Computed values

Within PBEsol on r2SCAN+rVV10 geometries, an unsupported 2-cation-layer HfO2 (-111) slab cleaved from the monoclinic P21/c phase (surface oxygen replaced by fluorine (2 F per O), 4 O exchanged per side per 44 Å²) (remark: not checked against measurements; it may have no barrier to the lower form; only metastable) is found to have a surface energy γ (mean of both faces, relative to the crystal and free HF and H2O at 0 K) of -0.8 J/m², a total energy referenced to the monoclinic (P21/c) bulk crystal and isolated HF and H2O at T = 0 K of -544.0 meV per cation, a substitution energy per O replaced with 2 F, relative to the clean slab, with HF as reactant and H2O as by-product (negative if exothermic) of -1.324 eV and an absolute vacuum-level difference between the two surfaces of 0.00 eV.

a free-standing β-Ga2O3 (010) slab (C2/m phase) with 5 cation layers (orientation given in the axes of a 12.2 × 3.0 × 5.8 Å cell, both faces clean) was studied in PBEsol on r2SCAN+rVV10 geometries (remark: not checked against measurements; it may have no barrier to the lower form; only metastable), where its surface energy γ (mean of both faces) equals 1.6 J/m², its energy relative to the bulk β (C2/m) phase equals 673.8 meV per cation and its absolute vacuum-level difference between the two surfaces equals 0.73 eV.

Within DFT (PBEsol), the (153) surface of CoSi2 (fluorite structure, unreconstructed, terrace ending in a whole Si-Co-Si layer, vicinal to (111), third lowest-energy edge termination in PBEsol at midway chemical potentials, whose least coordinated atom is Co with 4 neighbours, with 1 fewer Si atom per period than the crystal and its terraces would have) (remark: not checked against measurements) is found to have a surface energy γ (chemical potentials midway between the pure elements' limits) of 2.4 J/m².

Within LDA on r2SCAN+rVV10 geometries, a free-standing (010) film of 6 cation layers cut from monoclinic (P21/c) Hf0.5Zr0.5O2 (Hf and Zr in alternate planes, at -1.5% biaxial strain, bare) (remark: not checked against measurements) is found to have a surface energy γ (mean of both faces, relative to the equally strained crystal) of 1.6 J/m², a formation energy from unstrained monoclinic (P21/c) bulk of 431.0 meV per cation, a bulk energy change from the unstrained monoclinic (P21/c) phase to the parent crystal at the slab's strain of -2.2 meV per cation and an absolute vacuum-level difference between the two surfaces of 0.03 eV.

Within PBEsol on r2SCAN+rVV10 geometries, an unsupported 8-cation-layer ZrO2 (110) slab cleaved from the monoclinic P21/c phase (surface oxygen replaced by fluorine (2 F per O), 2 O exchanged per side per 39 Å²) (remark: not checked against measurements) is found to have a surface energy γ (mean of both faces, relative to the crystal and free HF and H2O at 0 K) of -0.3 J/m², a total energy referenced to the monoclinic (P21/c) bulk crystal and isolated HF and H2O at T = 0 K of -103.5 meV per cation, a substitution energy per O replaced with 2 F, relative to the clean slab, with HF as reactant and H2O as by-product (negative if exothermic) of -2.065 eV and an absolute vacuum-level difference between the two surfaces of 0.00 eV.

Within r2SCAN+rVV10//rev-vdW-DF2, the (1 1 1) surface of cubic RuSi (Pm-3m, cubic) (outer planes as cut: Si/Ru/Si/Ru at depths of 0.0/0.8/1.7/2.5 Å) (remark: not checked against measurements) is found to have a surface energy γ (at mid-range chemical potentials) of 2.3 J/m².

a free-standing brookite TiO2(100) slab with 6 cation layers (bare slab, lateral cell dimensions optimized, areas based on the original cut, indices in the 9.2 × 5.4 × 5.1 Å basis) was studied in one-shot HSE06 on r2SCAN+rVV10 orbitals and geometries (remark: not checked against measurements), where its surface energy γ (mean of both faces) equals 0.9 J/m².

free-standing wz-AlN(11-20) (bulk space group P6_3mc, thickness of 10 cation layers) (double-sided H2O adsorption, 4 per side per 27 Å² cell) was studied in PBEsol on r2SCAN+rVV10 geometries (remark: the same calculation in r2SCAN+rVV10 missed its lab check), where its surface energy γ (mean of both faces, relative to the crystal and free H2O at 0 K) equals -2.2 J/m² and its binding energy per adsorbed H2O relative to the pristine film (negative for favorable binding) equals -1.952 eV.

Within r2SCAN+rVV10//rev-vdW-DF2, the (1 0 2) surface of orthorhombic IrSi (Pnma, orthorhombic) (outer planes as cut: Si/Ir/Ir/Si at depths of 0.0/0.6/1.1/1.7 Å, axes: 5.6 × 3.3 × 6.3 Å) (remark: not checked against measurements) is found to have a surface energy γ of 3.2 J/m².

The (2 2 3) surface of cubic Rh (Fm-3m, cubic) (miscut from (111), without reconstruction) was studied in r2SCAN+rVV10 on rescaled PBEsol geometries (remark: not checked against measurements; run without spin, though a magnetic state lies lower), where its surface energy γ equals 2.9 J/m².

Within rev-vdW-DF2, the (2 0 1) surface of monoclinic AlCu (C2/m, monoclinic) (outer planes as cut: Al/Al/AlCu/Cu3 at depths of 0.0/0.7/0.8/1.5 Å, axes: 12.1 × 4.1 × 6.9 Å) (remark: not checked against measurements) is found to have a surface energy γ (at mid-range chemical potentials) of 1.5 J/m², a surface energy γ (Al-poor limit) of 1.5 J/m² and a surface energy γ (Al-rich limit) of 1.5 J/m².

The (3 3 5) surface of NiSi2 (fluorite structure, unreconstructed, terrace ending in a whole Si-Ni-Si layer, vicinal to (111), lowest-energy edge termination in PBEsol at midway chemical potentials, whose least coordinated atom is Si with 5 neighbours, stoichiometric) was studied in LDA on rescaled PBEsol geometries (remark: not checked against measurements), where its surface energy γ equals 1.5 J/m².

Within r2SCAN on r2SCAN+rVV10 geometries, a (010) slab in vacuum with 9 cation layers cleaved from bulk θ-Al2O3 (space group C2/m) (orientation given in the axes of a 11.8 × 2.9 × 5.6 Å cell, both faces clean) (remark: not checked against measurements) is found to have a surface energy γ (mean of both faces) of 2.0 J/m², an energy relative to the bulk α (corundum, R-3c) phase of 505.6 meV per cation, an energy of the crystal that it was cut from relative to the bulk α (corundum, R-3c) phase of 54.6 meV per cation and an absolute vacuum-level difference between the two surfaces of 0.00 eV.

The (2 1 3) surface of tetragonal TaAl3 (I4/mmm, tetragonal) (outer planes as cut: Ta/Al/Al/Al at depths of 0.0/0.4/0.7/1.1 Å, axes: 3.8 × 3.8 × 8.6 Å) was studied in r2SCAN+rVV10//rev-vdW-DF2 (remark: not checked against measurements), where its surface energy γ (at mid-range chemical potentials) equals 2.9 J/m².

The (2 1 -1) surface of MoSi2 (C11b structure, unreconstructed, vicinal to (110), second lowest-energy edge termination in PBEsol at midway chemical potentials, whose least coordinated atom is Si with 5 neighbours, with 1 more Si atom per period than the crystal and its terraces would have) was studied in RPBE on rescaled PBEsol geometries (remark: not checked against measurements), where its surface energy γ (chemical potentials midway between the pure elements' limits) equals 2.3 J/m².

The (1 0 0) surface of tetragonal Al3Nb (I4/mmm, tetragonal) (axes: 3.8 × 3.8 × 8.6 Å) was studied in rev-vdW-DF2 (remark: not checked against measurements), where its surface energy γ equals 2.1 J/m².